- Cr₃Mo₅N₈ in Pmm2, neutral Mo monovacancy (V_Mo) (site 4 of 4), 32-atom supercell, referenced to the pure elements: DFT-HSE06 (remark: doubtful: it includes the strain energy of another functional's geometry) defect formation enthalpy ΔHf -5.49 eV
- SnHf₄Ge in P4/mcc, neutral H interstitial (Hᵢ), 24-atom supercell, referenced to the pure elements: DFT-r2SCAN defect formation enthalpy ΔHf -0.96 eV
- Ga3Al4As7 in Cm, neutral As vacancy (site 6 of 7), 28-atom cell, from the pure elements: optB88-vdW (remark: doubtful: it includes the strain energy of another functional's geometry) defect formation enthalpy ΔHf 3.30 eV
- SiGe in P1, neutral Si vacancy (site 4 of 7), 28-atom cell, Ge-rich: r2SCAN+rVV10 (remark: doubtful: it includes the strain energy of another functional's geometry) defect formation enthalpy ΔHf 3.24 eV
- TiHf₆C₅N₂ in Cm, neutral N monovacancy (V_N) (next to 6 Hf), 42-atom supercell, referenced to the pure elements: DFT-r2SCAN (remark: doubtful) defect formation enthalpy ΔHf 3.60 eV
- AgPt₁₂Mg₃ in P4/mmm, neutral Pt monovacancy (V_Pt) (site 2 of 5), 32-atom supercell, referenced to the pure elements: OFR2 (remark: doubtful: it includes the strain energy of another functional's geometry) defect formation enthalpy ΔHf 1.34 eV
- NbRbFr₂Te₄ in I4̄2m, neutral Rb-on-Fr antisite defect (Rb_Fr), 32-atom supercell, referenced to the pure elements: DFT-r2SCAN defect formation enthalpy ΔHf 0.01 eV
- Al₃Ga₃Y₂ in Pmmm, neutral Al-on-Y antisite defect (Al_Y), 32-atom supercell, referenced to the pure elements: WC (remark: doubtful: it includes the strain energy of another functional's geometry) defect formation enthalpy ΔHf 2.93 eV
- SnAl₂Zr₅ in Fmmm, neutral Zr monovacancy (V_Zr) (14-fold site), 32-atom supercell, referenced to the pure elements: DFT-HSE06 (remark: doubtful: it includes the strain energy of another functional's geometry) defect formation enthalpy ΔHf 2.54 eV
- Al₅P₄As in Cm, neutral F interstitial (Fᵢ), 50-atom supercell, referenced to the pure elements: DFT-PBEsol defect formation enthalpy ΔHf -2.17 eV
- AgGaTe2 in P-4m2, neutral Ga interstitial, 32-atom cell, from the pure elements: mBEEF (remark: doubtful: it includes the strain energy of another functional's geometry) defect formation enthalpy ΔHf 1.29 eV
- Cr4NiGaS8 in F-43m, neutral Ni-on-Cr antisite, 28-atom cell, from the pure elements: DFT-r2SCAN (remark: doubtful) defect formation enthalpy ΔHf 1.16 eV
- In2GaSb3 in P3m1, neutral In-on-Sb antisite (site 4 of 6), 36-atom cell, from the pure elements: DFT-PBEsol (remark: doubtful) defect formation enthalpy ΔHf 1.25 eV
- beta-InSe, neutral Li interstitial (Liᵢ), 32-atom simulation cell, Se-rich chemical potentials: r2SCAN+D3(BJ) (remark: doubtful) defect formation enthalpy ΔHf -0.73 eV
- LaSe₂ in C2/m, neutral Cu interstitial (Cuᵢ), 24-atom simulation cell, Se-rich chemical potentials: DFT-PBEsol defect formation enthalpy ΔHf 1.74 eV
- Hf₅C₄N in C2/m, neutral Hf monovacancy (V_Hf) (next to 4 C and 2 N), 30-atom supercell, referenced to the pure elements: DFT-r2SCAN defect formation enthalpy ΔHf 7.53 eV
- Pt₄CaSi₂ in P4₂/mnm, neutral Pt monovacancy (V_Pt), 28-atom supercell, referenced to the pure elements: DFT-r2SCAN defect formation enthalpy ΔHf 1.61 eV
- GdBaCl₅ in C2/c, neutral Cl monovacancy (V_Cl) (site 1 of 3), 28-atom supercell, referenced to the pure elements: SevenNet-l3i5 (machine-learned potential) defect formation enthalpy ΔHf 2.67 eV
- Ge₂STe in Cc, neutral Te self-interstitial (Teᵢ), 32-atom supercell, referenced to the pure elements: DFT-PBEsol defect formation enthalpy ΔHf 1.64 eV
- TlKS in P2₁/m, neutral Tl-on-K antisite defect (Tl_K), 36-atom supercell, referenced to the pure elements: DFT-PBEsol defect formation enthalpy ΔHf 1.35 eV
- La8As5P in I-4, neutral La vacancy (3-fold site), 28-atom cell, from the pure elements: DFT-r2SCAN defect formation enthalpy ΔHf 1.67 eV
- PdPtZr₆ in Pm3̄, neutral Pd-on-Zr antisite defect (Pd_Zr), 32-atom supercell, referenced to the pure elements: DFT-r2SCAN defect formation enthalpy ΔHf -0.84 eV
- SnTi₂Sr₃O₉ in P3̄m1, neutral Sn-on-Ti antisite defect (Sn_Ti), 30-atom supercell, referenced to the pure elements: DFT-HSE06 (remark: doubtful: it includes the strain energy of another functional's geometry) defect formation enthalpy ΔHf 5.33 eV
- Pb₄SSeTe₂ in P2/m, neutral Se-on-S antisite defect (Se_S), 32-atom supercell, referenced to the pure elements: DFT (LDA) (remark: doubtful: it includes the strain energy of another functional's geometry) defect formation enthalpy ΔHf 0.08 eV
- Ga₂MgSe₂Te₂ in P1, neutral Mg-on-Ga antisite defect (Mg_Ga) (site 1 of 2), 35-atom supercell, referenced to the pure elements: DFT-HSE06 (remark: doubtful: it includes the strain energy of another functional's geometry) defect formation enthalpy ΔHf 0.26 eV
- PbSr₃Te₄ in Pmmm, neutral Te self-interstitial (Teᵢ), 32-atom supercell, referenced to the pure elements: DFT-HSE06 (remark: doubtful: it includes the strain energy of another functional's geometry) defect formation enthalpy ΔHf 2.04 eV
- Cu₂SiSe₃ in Imm2, neutral Se monovacancy (V_Se) (next to 3 Cu and 1 Si), 30-atom supercell, referenced to the pure elements: DFT-r2SCAN defect formation enthalpy ΔHf 2.18 eV
- CuAl2O4 in Fd-3m, neutral Cu vacancy, 28-atom cell, from the pure elements: MACE-MPA-0 (machine-learned potential) defect formation enthalpy ΔHf 2.77 eV
- Sn₃TaSe₈ in P3̄m1, neutral Se-on-Sn antisite defect (Se_Sn) (site 1 of 2), 36-atom supercell, referenced to the pure elements: vdW-DF-C09 (remark: doubtful: it includes the strain energy of another functional's geometry) defect formation enthalpy ΔHf 1.54 eV
- Al₃CoMn₂ in P4/mmm, neutral Co monovacancy (V_Co), 24-atom supercell, referenced to the pure elements: DFT-PBEsol defect formation enthalpy ΔHf 1.29 eV
- Sn4GeSi9 in Cm, neutral Sn vacancy (site 2 of 4), 42-atom cell, from the pure elements: PET-OMAD-S (machine-learned potential) defect formation enthalpy ΔHf -0.41 eV
- PdIr₂Si₂ in P4/mbm, neutral Pd monovacancy (V_Pd), 40-atom supercell, referenced to the pure elements: PET-OMat-S (machine-learned potential) defect formation enthalpy ΔHf 0.72 eV